DFT results

one N atom replacing one O atom in a-InGaZnO4 cooled at a rate of 270 K ps⁻¹ (E_F at the CBM, chemical potentials referenced to ½N2 and ½O2) was studied in HISS (remark: a learned potential made the glass; not checked against measurements, and a related check on crystals missed; a single hole may be bound too weakly), where its standard deviation of the formation energy over sites, charge state 0 equals 0.26 eV.